## amorphous In-Ga-Zn oxide (In:Ga:Zn = 3:2:1), H atom (of a hydroxyl; nearest O at 0.981 and 1.98 Å; its O has In at 2.26 Å (which has 6 O), In at 2.28 Å (7 O), In at 2.39 Å (6 O), In at 2.54 Å (6 O)) at interstitial H (charge +1; as a hydroxyl; nearest metals In at 2.6 Å, In at 2.7 Å, In at 2.7 Å, Ga at 2.8 Å and In at 3.0 Å)
HSE06 on r2SCAN geometries results
remark: such values missed their lab check, which had only other elements; a learned potential made the glass
quadrupole coupling C_Q of ²H: 0.253 MHz
field-gradient asymmetry η: 0.06

## amorphous ternary oxide containing gallium and zinc in a mole ratio of 5 to 1, H atom (neighbours Ga at 1.55 Å (which has 4 O); nearest O at 2.35 and 2.44 Å) at interstitial H (charge -1; as H on metal; nearest metals Ga at 1.6 Å, Ga at 2.3 Å, Ga at 2.6 Å, Ga at 3.0 Å and Ga at 3.2 Å)
r2SCAN results
remark: such values missed their lab check, which had only other elements; a learned potential made the glass; usually not the lowest form at this charge
quadrupole coupling C_Q of ²H: 0.078 MHz
field-gradient asymmetry η: 0.19

## amorphous In-Ga-Zn oxide (In:Ga:Zn = 5:1:6), H atom (neighbours Zn at 1.59 Å (which has 3 O), Zn at 1.68 Å (4 O); nearest O at 2.30 and 2.51 Å) at an O vacancy with one H 2.5 Å away (charge -1; as H on metal; the missing O was bonded to 2 In and 2 Zn; the metals nearest to the vacant site are In at 1.6 Å, In at 1.9 Å, In at 2.5 Å, Zn at 2.5 Å and Zn at 2.8 Å)
HSE06 on r2SCAN geometries results
remark: such values missed their lab check, which had only other elements; a learned potential made the glass; it may ionize in a larger cell; metals trap two of the electrons, and in HSE06 such forms are almost never as stable as charge +1; includes a lasting rearrangement of the glass
quadrupole coupling C_Q of ²H: 0.072 MHz
field-gradient asymmetry η: 0.41

## amorphous ternary oxide containing gallium and zinc in a mole ratio of 1 to 5, H atom (of a hydroxyl; nearest O at 0.970 and 2.11 Å; its O has Zn at 2.06 Å (which has 5 O), Zn at 2.07 Å (4 O), Zn at 2.10 Å (3 O)) at interstitial H (charge -1; as a hydroxyl; nearest metals Zn at 2.3 Å, Zn at 2.3 Å, Zn at 2.4 Å, Zn at 2.4 Å and Zn at 2.5 Å)
HSE06 on r2SCAN geometries results
remark: such values missed their lab check, which had only other elements; a learned potential made the glass; it may ionize in a larger cell; metals trap two of the electrons, and in HSE06 such forms are almost never as stable as charge +1; includes a lasting rearrangement of the glass
quadrupole coupling C_Q of ²H: 0.275 MHz
field-gradient asymmetry η: 0.01

## amorphous ternary oxide containing indium and zinc in a mole ratio of 2 to 1, H atom (neighbours Zn at 1.82 Å (which has 4 O), In at 1.98 Å (5 O); nearest O at 2.27 and 2.45 Å; H at 1.260 Å) at two interstitial H from a split H2 (charge 0; as one H on metal and a hydroxyl; the metals nearest to either H are Zn at 1.8 Å, In at 2.0 Å, Zn at 2.5 Å, In at 2.6 Å and In at 2.6 Å)
LAK on r2SCAN geometries results
remark: such values missed their lab check, which had only other elements; a learned potential made the glass
quadrupole coupling C_Q of ²H: -0.032 MHz
field-gradient asymmetry η: 0.35

## amorphous 4:1:1 indium-gallium-zinc oxide, H atom (of a hydroxyl; nearest O at 0.999 and 1.79 Å; its O has In at 2.25 Å (which has 6 O), In at 2.36 Å (6 O), In at 2.37 Å (4 O)) at interstitial H (charge -1; as a hydroxyl; nearest metals In at 2.6 Å, In at 2.6 Å, In at 2.7 Å, Ga at 3.1 Å and In at 3.1 Å)
LAK on r2SCAN geometries results
remark: such values missed their lab check, which had only other elements; a learned potential made the glass; metals trap two of the electrons, and in HSE06 such forms are almost never as stable as charge +1; includes a lasting rearrangement of the glass
quadrupole coupling C_Q of ²H: 0.197 MHz
field-gradient asymmetry η: 0.06

## amorphous ternary oxide containing gallium and zinc in a mole ratio of 2 to 1, H atom (neighbours Ga at 1.65 Å (which has 4 O), Zn at 1.69 Å (3 O); nearest O at 2.63 and 2.64 Å) at an O vacancy holding one H (charge +1; as H on metal; the missing O was bonded to 2 Ga and 1 Zn; nearest metals Zn at 1.7 Å, Ga at 1.8 Å, Ga at 3.1 Å, Ga at 3.3 Å and Ga at 3.3 Å)
HSE06 on r2SCAN geometries results
remark: such values missed their lab check, which had only other elements; a learned potential made the glass
quadrupole coupling C_Q of ²H: 0.085 MHz
field-gradient asymmetry η: 0.26

## amorphous 1:1:4 indium-gallium-zinc oxide, H atom (of a hydroxyl; nearest O at 1.002 and 1.60 Å; its O has Zn at 1.98 Å (which has 3 O), Zn at 2.01 Å (4 O), Zn at 2.15 Å (5 O)) at interstitial H (charge -1; as a hydroxyl; nearest metals Zn at 2.3 Å, Zn at 2.7 Å, Zn at 2.7 Å, Ga at 2.8 Å and In at 2.8 Å)
LAK on r2SCAN geometries results
remark: such values missed their lab check, which had only other elements; a learned potential made the glass; metals trap two of the electrons, and in HSE06 such forms are almost never as stable as charge +1; includes a lasting rearrangement of the glass
quadrupole coupling C_Q of ²H: 0.185 MHz
field-gradient asymmetry η: 0.04